Computed values

Compound, Space group, Case, Method, Remark, Ionization potential [eV], expt.
pyrite-type PtP2 (001) surface, -, 11.4-Å-thick slab, SCAN, -, 5.6, -
In2AlPSb2 (11-20) surface, P3m1, 8.7-Å-thick slab, PBE, -, 4.8, -
SrMg2N2 (11-20) surface, P-3m1, 3.6-Å-thick slab, HSE06, -, 3.6, -
KYS2 (11-20) surface, R-3m, 4.1-Å-thick slab, HSE06, -, 6.0, -
NbS2Cl2, C2/m, "2D form, number of layers: 2", HSE06@PBE, -, 5.9, -
zabuyelite (Li2CO3), C2/c, "(001) surface, 8.7 Å film", r2SCAN, -, 6.4, -
hexagonal GeO2 (0001) surface, -, 7.6-Å-thick slab, PBEsol, -, 8.2, -
α-GeTe (11-20) surface, R3m, 8.3-Å-thick slab, HSE06@PBE, -, 4.7, -
ordered Mg0.5Hg0.5Se (11-20) surface, P3m1, 8.5-Å-thick slab, HSE06@PBE, -, 6.3, -
Sc2InAlN4, R-3m, "(11-20) surface, 7.9 Å film", PBE0, -, 4.7, -
MgHf2O5, Cmcm, "(001) surface, 5.2 Å film", rSCAN, -, 5.8, -
In3PAsSb, P3m1, "(11-20) surface, 4.4 Å film", HSEsol, -, 5.6, -
orthorhombic LaScO3 (100) surface, Pnma, 11.5-Å-thick slab, B3LYP, -, 6.7, -
rhombohedral CsGeBr3 (11-20) surface, R3m, 16.0-Å-thick slab, PBE0@PBE, -, 6.4, -
ordered W0.5Mo0.5S2, Pmma, "2D form, 1 ML", PBE+D3(BJ), -, 5.8, -
ordered GeS0.5Se0.5, -, 2D form, r2SCAN, -, 4.5, -
skippenite (Bi2Se2Te), R-3m, "sheet, 2 layers", HSE06@PBE, -, 5.9, -
Ga2AlN3 (11-20) surface, P3m1, 8.0-Å-thick slab, PBE, -, 5.6, -
WZ InP (10-10) surface, -, 3.6-Å-thick slab, HSE06@PBE, -, 5.6, InP (phase not stated): ionisation energy 5.69 eV (photothreshold)
B1 PbS (001) surface, -, 11.8-Å-thick slab, HSE06@PBE, -, 4.8, PbS (Fm-3m): ionisation energy 5 eV (photoemission threshold)
wurtzite CdS, P63mc, "(10-10) surface, 14.3 Å film", PBE0@PBE, -, 6.9, CdS (P63mc): ionisation energy 7.21 eV
tetragonal BaO2 (001) surface, I4/mmm, 6.9-Å-thick slab, r2SCAN, -, 4.6, -
MgScAlO4 (11-20) surface, R3m, 8.1-Å-thick slab, PBEsol, -, 5.7, -
SnBiSbTe4, R3m, "sheet, 2 layers", LDA, doubtful, 5.0, -